Simulation summary

r2SCAN predicts that Cu7MgRh6O14 (space group No. 2) (remark: the magnetic order is undecided) has a maximum local moment m_max of 0.65 μB, a magnetic polarization J of 0.04 T and a ferromagnetic stabilization energy relative to the lowest competing magnetic order of 0.0 meV per magnetic atom.

r2SCAN+U gives Fe3ScO6 (space group No. 4) a calculated min. direct gap of 2.34 eV.

r2SCAN+rVV10 gives LiYMo3O8 (space group P3m1) an elastic shear modulus of 85 GPa and a Young's modulus of elasticity of 221 GPa.

r2SCAN gives RbCeHgO3 (space group No. 8) an E_f of -2.28 eV per atom.

r2SCAN+U predicts that ScMoO4 (space group No. 60) has a magnetic moment of 0.00 Bohr magnetons per atom.

r2SCAN+U gives SrTi3O4 (space group No. 37) an E_f of -2.59 eV per atom.

Measurements on Si3N4 (phase not stated) find a shear modulus of 123 GPa. Measurements on Si3N4 (β, P63/m) find a Young's modulus of 320 GPa (ceramic, hot-pressed). r2SCAN gives Si3N4 (space group No. 74) an elastic shear modulus of 251 GPa and a Young's modulus of elasticity of 593 GPa.

r2SCAN predicts that the (110) surface of chalcopyrite-type BeSiP2 has an ionization potential of 5.85 eV.

r2SCAN+rVV10 predicts that In2AsN (space group No. 140) has a cell volume per atom of 19.7 Å³/atom.

HSE06 gives Ni2Ge3O6(CO3)2 (space group No. 12) a mean altermagnetic spin-splitting energy calculated with the HSE06 hybrid functional of 0.068 eV.

r2SCAN predicts that LiFe2Pd3Al6 (space group No. 99) has a calculated density of 6.23 g cm⁻³, a formation energy ΔEcp relative to the most competing phases of 19 meV atom⁻¹, an atomisation energy per atom of 4.32 eV per atom and a total DOS at the Fermi energy of 0.26 per eV per atom.

r2SCAN+D4 predicts that TeS4O14 (space group No. 14) has a magnetic moment of 0.00 Bohr magnetons per atom.